compound & symmetry & system & functional & remark & result \\
\hline
Au7Ni2 & P-31m, No. 162 & uniaxial [1-100] strain of -1.5%, laterally clamped & DFT (r2SCAN) & - & N(E) within ~0.2 eV of E_F 0.577 states/eV per atom; E(ε) − E(0) 2.410 meV/atom; uniaxial normal stress (compression negative) -3.309 GPa \\
NbFe4Co & F-43m & - & DFT (r2SCAN) & doubtful; without LO-TO splitting & maximum zone-center phonon frequency (no LO-TO splitting) 415 1/cm \\
AsBiO4 & I4_1/amd, No. 141 & using the BiTaO4 cell parameters & hybrid DFT (HSE06) & - & calculated minimum direct band gap 4.468 eV; median optical transition energy E_med 7.931 eV \\
AsB8N2P3Sb2 & C2, No. 5 & - & SevenNet-0 (machine-learned potential) & - & G_H 68.75 GPa; E_VRH 171.3 GPa; Poisson's ratio (Voigt–Reuss–Hill average) 0.246; aggregate compressional wave velocity V_P 6.705 km s⁻¹; shear sound speed (polycrystalline) 3.894 km s⁻¹; elastic-constant Debye temperature T_D 561.3 K \\
CoFeGe4Y2 & P1, No. 1 & - & DFT (PBEsol) & doubtful: the cells may differ in a second way, such as a distortion that only some of them made, so their differences needn't come from the stated change & energy relative to the Amm2 ordering -15.17 meV/atom \\
BrFO2 & Cc, No. 9 & - & DD-RSH-CAM & - & calculated VBM–CBM gap 7.1 eV \\
AuH6Rb2Tl & Fm-3m, No. 225 & - & WC & - & bulk elastic modulus 26 GPa \\
Ca2GaNi3 & R-3m, No. 166 & - & DFT (r2SCAN) & - & calculated density 5.614 g cm⁻³; mean nearest-neighbour (NN) spacing 2.660 Å; a 5.260 Å; c 12.07 Å; average of the 12 shortest interatomic distances from the Ni site 2.797 Å \\